Simulation summary

orthorhombic Ni3Cu3Sn2 (Amm2, no. 38) was studied in PW91 (remark: doubtful: it includes the strain energy of another functional's geometry), where its E_form equals -0.06 eV atom⁻¹.

fcc Ir (Fm-3m) was studied in PW91, where its electronic density of states near the Fermi level (within about 0.2 eV) equals 0.966 states/eV per atom, its mean carrier speed at the Fermi energy equals 7.623 10⁵ m/s, its Hill-averaged shear modulus GH equals 203.7 GPa, its Hill-averaged Young's modulus equals 510.4 GPa, its single-crystal elastic constant C11 equals 547.4 GPa and its single-crystal elastic constant C12 equals 242.8 GPa. Experimentally, Ir (Fm-3m) has a shear modulus of 210 GPa (fcc), a Young's modulus of 530 GPa (fcc, approximate), a C11 of 600 GPa (single crystal, 294 K) and a C12 of 242 GPa (single crystal, 300 K).